Calculated properties

Within LDA, GaMgInO4 [R3m] is found to have an atomic volume of 11.4 Å³ per atom. Within r²SCAN, Au3CuSn4 [P2/m] (+1.5% uniaxial strain along [001]) is found to have a density of states N(E) averaged over approximately E_F ± 0.2 eV of 0.322 states/eV per atom, a strain energy E_s of 0.549 meV/atom and an axial stress under uniaxial loading (tensile positive) of 0.547 GPa. magnesium acetylide [I4/mmm] was studied in GGA-PBE, where its ε_s equals 30.6. In5NP3As [Cc] (Cc order with 47% unlike pairs) was studied in GGA-PBE, where its formation enthalpy equals -0.10 eV/atom. magnesium orthosilicate [P-3m1] (+2% uniaxial strain along [0001], other dimensions held) was studied in GGA-PBEsol, where its hole conductivity effective mass (directional harmonic mean) equals 3.212 mₑ, its strain energy E_s equals 4.345 meV/atom and its axial stress under uniaxial loading (tensile positive) equals 6.590 GPa. Within GGA-PBEsol, ordered Hf0.5Ti0.5Si [Pmc21] (-2% uniaxial strain along [010]) is found to have a longest Ti–X distance (X = first-shell neighbor) of 2.779 Å and a mean lateral strain ε_lat of 0.494 %. Pd3Ag3Sn2 [Pmm2] (+6.75% shear strain between [010] and [100]) was studied in GGA-PBE, where its mean nearest-neighbour distance equals 2.814 Å, its shortest Ag–neighbor distance in the first coordination shell equals 2.837 Å and its longest Ag–X distance (X = first-shell neighbor) equals 3.052 Å. Within GGA-PBE, Pb6S5Se [P-3m1] (remark: doubtful) is found to have a CBM effective mass of 0.15 mₑ.